Within r2SCAN+D3(BJ)-ATM, KRb3BeP2 (R3m, No. 160) is found to have a one-third of the trace of the high-frequency dielectric tensor of 4.045 and a mean long-wavelength refractive index of 2.011.
Within r2SCAN, barium acetylide (BaC2) (C2/c, No. 15) is found to have a one-third of the trace of the high-frequency dielectric tensor of 3.366 and a mean long-wavelength refractive index of 1.835.
Within PBEsol, ordered In0.5Al0.5S (Pnma, No. 62) (remark: doubtful) is found to have a one-third of the trace of the high-frequency dielectric tensor of 9.357, a mean phonon thermal conductivity κ_ph at a temperature of 300 K of 1.018 W/mK, an average lattice thermal conductivity of the isotopically pure crystal at 300 K of 1.021 W/mK and a mean long-wavelength refractive index of 3.059.
Sr3CaS2O2 (P4/mmm) was studied in SG4, where its one-third of the trace of the high-frequency dielectric tensor equals 4.686, its mean long-wavelength refractive index equals 2.165 and its birefringence Δn (n_e − n_o) equals -0.011.
ordered Zn0.5Hg1.5WO4 (P1, No. 1) was studied in PBEsol, where its one-third of the trace of the high-frequency dielectric tensor equals 6.106 and its mean long-wavelength refractive index equals 2.471.
Within PBEsol, RbMgAuSe2 (P2/c, No. 13) (using the KMgAuSe2 cell parameters) is found to have a one-third of the trace of the high-frequency dielectric tensor of 5.393 and a mean long-wavelength refractive index of 2.322.
CdSb2 (Pna21, No. 33) was studied in PBEsol (remark: doubtful), where its one-third of the trace of the high-frequency dielectric tensor equals 14.58, its mean phonon thermal conductivity κ_ph at a temperature of 300 K equals 2.897 W/mK, its average lattice thermal conductivity of the isotopically pure crystal at 300 K equals 2.910 W/mK and its mean long-wavelength refractive index equals 3.818.
Within r2SCAN, AgAuAlAsS4 (P1) is found to have a one-third of the trace of the high-frequency dielectric tensor of 7.199 and a mean long-wavelength refractive index of 2.683.
Hf2ZrS6 (Cm, No. 8) (+1% axial strain in the [100] direction) was studied in PBEsol (remark: doubtful), where its one-third of the trace of the high-frequency dielectric tensor equals 11.03 and its mean long-wavelength refractive index equals 3.321.
Within r2SCAN, thallium(I) hexafluoroarsenate (TlAsF6) (R-3, No. 148) is found to have a one-third of the trace of the high-frequency dielectric tensor of 2.368, a mean long-wavelength refractive index of 1.539 and a birefringence Δn (n_e − n_o) of 0.022.
Within PBEsol, ordered Cs1.5Rb0.5AuP (Pm, No. 6) (under biaxial strain of +3% in the (001) plane) (remark: doubtful) is found to have a one-third of the trace of the high-frequency dielectric tensor of 7.247 and a mean long-wavelength refractive index of 2.692.
ordered CaCd0.5Zn0.5Se2 (R3m, No. 160) was studied in r2SCAN, where its one-third of the trace of the high-frequency dielectric tensor equals 5.011 and its mean long-wavelength refractive index equals 2.239.
Rb2NbSeBr4Cl (I4mm, No. 107) was studied in r2SCAN+D3(BJ)-ATM, where its one-third of the trace of the high-frequency dielectric tensor equals 3.957 and its mean long-wavelength refractive index equals 1.989.
Ca4AsSeSCl (I-4m2, No. 119) was studied in r2SCAN, where its one-third of the trace of the high-frequency dielectric tensor equals 5.253 and its mean long-wavelength refractive index equals 2.292.
Within PBEsol, Ga5PAs4 (I-4) (remark: doubtful) is found to have a one-third of the trace of the high-frequency dielectric tensor of 13.21, a mean phonon thermal conductivity κ_ph at a temperature of 300 K of 30.09 W/mK, a lattice thermal conductivity κ_⊥ (normal to c) at 300 K of 30.25 W/mK, a lattice thermal conductivity κ_L along c at 300 K of 29.79 W/mK, an average lattice thermal conductivity of the isotopically pure crystal at 300 K of 30.52 W/mK and a mean long-wavelength refractive index of 3.634. When GaP0.2As0.8 (alloy, F-43m) is measured, the thermal conductivity is 0.2 W/(cm K) (polycrystal, 273 K, Te-, Se- or Si-doped, n = 2-4e18 cm-3).
Within PBEsol, Cs3NaS (Pm-3m, No. 221) (remark: doubtful) is found to have a one-third of the trace of the high-frequency dielectric tensor of 8.222 and a mean long-wavelength refractive index of 2.867.